Calculated properties

tetragonal Sr$_2$BeMoN$_4$ [I$\bar{4}$], gap: HSE06, wavelength: 589, thickness: 500 by GGA-PBE → calculated Kane energy parameter of the lowest vertical band-to-band transition 0.85 eV
tetragonal Sr$_4$SiAs$_4$ [I$\bar{4}$2m] by r²SCAN+rVV10 → calculated Kane energy parameter of the lowest vertical band-to-band transition 0.84 eV, calculated absorption onset offset E$_{onset}$ − E$_g$ 0.21 eV
rhombohedral Cs$_3$Au$_3$As$_2$ [R$\bar{3}$m] by r²SCAN+rVV10 → calculated Kane energy parameter of the lowest vertical band-to-band transition 1.03 eV, calculated absorption onset offset E$_{onset}$ − E$_g$ 0.14 eV
rhombohedral Cs$_3$P$_{11}$ [R32] by r²SCAN → calculated Kane energy parameter of the lowest vertical band-to-band transition 0.25 eV